First-principles data

- V4MnFe3 [P-4m2], (221) face: r²SCAN surface energy 2.58 J/m²
- RbBC7 [P-6m2], (0001) face: r²SCAN+rVV10 (remark: may be polar) surface energy 0.60 J/m²
- K5NaHg3PbSn2 [Amm2], (010) face: r²SCAN+rVV10 surface energy 0.28 J/m²
- ThFe2Ge2 [I4/mmm], (105) face: r²SCAN surface energy 1.38 J/m²
- FeInO3 [Pnma], (121) surface: r²SCAN surface energy 1.15 J/m²
- ZrNbFe4Sn2 [P4/mmm], (112) face: r²SCAN+rVV10 surface energy 1.89 J/m²
- monoclinic CaC2-III, (10-1) face: r²SCAN surface energy 0.54 J/m²
- chalcopyrite ZnGeSb2 [I-42d], (103) surface: r²SCAN+rVV10 (remark: may be polar) surface energy 0.78 J/m²
- FeGa2Al6 [P-62m], (21-30) face: r²SCAN surface energy 1.07 J/m²
- FeS2 [I-42d], (112) surface: r²SCAN+rVV10 surface energy 0.05 J/m²
- MgHgTe2 [I-42d], (110) surface: r²SCAN+rVV10 surface energy 0.35 J/m²
- HgTe [P42/mnm], (110) face: r²SCAN+rVV10 surface energy 0.20 J/m²
- Nb2VMn6 [Cm], (001) face: r²SCAN surface energy 2.31 J/m²
- Ir4As3 [Pnma], (011) face: r²SCAN surface energy 1.04 J/m²
- Ti2Mn2FeAl [Cmcm], (021) face: r²SCAN surface energy 2.12 J/m²
- Ca2MnNbO6 [P1], (10-1) face: r²SCAN surface energy 1.19 J/m²
- NbMoMn4InSn [P4/mmm], (100) face: r²SCAN surface energy 1.39 J/m²
- Sr3YCu8O16 [P-4], (110) surface: r²SCAN surface energy 1.25 J/m²
- TlCu3Ti2S5 [Cmcm], (110) surface: r²SCAN surface energy 0.41 J/m²
- CsMgAlF6 [Imma], (011) surface: r²SCAN surface energy 0.77 J/m²
- MoMn4Ru3 [P-6m2], (10-10) face: r²SCAN surface energy 2.20 J/m²
- α-NaAlH4, (101) face: r²SCAN surface energy 0.24 J/m²
- MnFeGe [P-3m1], (11-20) face: r²SCAN surface energy 1.39 J/m²
- Co4Rh [I4/m], (231) face: r²SCAN surface energy 2.41 J/m²